Task: estimate the r²SCAN+rVV10 result for Cs3HoSb2 (Ibam).
Answer: distance to the next valence band 0.22 eV

Q: What does r²SCAN+rVV10 give for K2NaYI6 (R3)?
A: The field gradient Vzz (Na) is 0.083 ×10²¹ V/m², the field gradient's asymmetry (Na) is 0.00, the quadrupole coupling size (Na) is 0.209 MHz, the highest NQR line (Na) is 0.105 MHz, the field gradient Vzz (Y) is 0.199 ×10²¹ V/m² and the field gradient's asymmetry (Y) is 0.00.

Q: What does r²SCAN+U give for Ba2CrF6 (Cmce)?
A: The Curie temperature is 35 K, the mean field temperature is 83 K, the Curie Weiss temperature is 83 K and the magnon bandwidth is 21 meV.

Task: estimate the r²SCAN result for NaCu2HgF8 (I422).
Answer: resistivity times mean free path along worst axis 80.6 ×10⁻¹⁶ Ω m² and spin polarisation of current 100 %